Computed values

We ran DFT (r2SCAN) on monoclinic GeZr$_{2}$O$_{6}$ (Cm, no. 8) and found that its ε$_{s}$ is 22.8.